{"compound": "gamma-Si3N4", "method": "LAK", "remark": "doubtful: it includes the strain energy of another functional's geometry", "structural energy difference relative to the I-43d form [meV atom⁻¹]": 124.0}